Simulation summary

CaRu2As2 (space group I4/mmm, no. 139)
functional: HSE12
calculated band gap: 0.0 eV

CaLa2Ir (space group R3m, no. 160), Sr_La center (site 1 of 2), 1 in 14
functional: optB88-vdW
remark: doubtful: it includes the strain energy of another functional's geometry
substitution energy: 0.5 eV

SrAgCrTe3(010) slab (space group P21/m, no. 11), 4.2 Å film
functional: LDA
largest spin moment on one atom: 3.176 μB

MgGe2I6 (space group C2/m, no. 12)
functional: HSE06
calculated smallest direct gap: 3.013 eV

V3MnGa2C2 (space group P3m1, no. 156), Pb_Ga center (next to 6 Ga and 6 V), 12.5% Pb
functional: PBEsol+DMFT
largest lasting moment of a d shell in the paramagnet: 1.141 μB
largest instantaneous moment of a d shell: 2.195 μB

RbKNaSb(10-10) slab (space group P-3m1, no. 164), 9.7 Å film
functional: PBEsol
electron affinity: 2.3 eV

Au7Ag2In2 (space group C2/m, no. 12), neutral V_Au center (11-fold site), 33-atom cell
functional: r2SCAN
mean outward shift of the defect site's first shell of neighbours: -0.168 Å
largest shift of a host atom: 0.888 Å

CoGeTe (space group Pbca), neutral Ge vacancy, 24-atom cell, from the pure elements
functional: SevenNet-l3i5 (machine-learned potential)
formation energy: 1.7 eV

Co3Sn7 (space group Im-3m, no. 229), neutral V_Sn center (7-fold site), 40-atom cell
functional: r2SCAN
density of states within about 0.4 eV of the Fermi level: 0.422 states/eV per atom

LaPtGeSi (space group P21/m), Pb substituting for Ge, 1 in 8
functional: PBEsol
density of states within about 0.4 eV of the Fermi level: 0.365 states/eV per atom

CaTlTeI (space group R3m, no. 160), neutral V_Ca center, 28-atom cell
functional: DD-RSH-CAM
remark: doubtful: the k-mesh, or the interpolation on it, may be too coarse
net spin moment of the cell: 2 μB
largest spin moment on one atom: 0.364 μB

Co5Si(101) slab (space group P4/mmm, no. 123), 5.0 Å film
functional: PET-OMat-S (machine-learned potential)
surface energy: 2.3 J/m2